First-principles data

PBEsol on rescaled r²SCAN geometries predicts that a suspended (110)-oriented film, 1.36 nm in thickness, of Ir (space group #225) (10 monolayers, 300 K, transport along [001]) (remark: not checked against measurements) has a ballistic conductance per unit width of 20.8 G₀/nm, a ballistic conductance per unit cross-sectional area of 1.19 ×10¹⁵ S/m², a per-area ballistic conductance ratio (G/A)/(G/A)_bulk of 0.579 and a relative conductivity σ/σ_bulk (constant-τ approximation, same τ for both) of 0.291.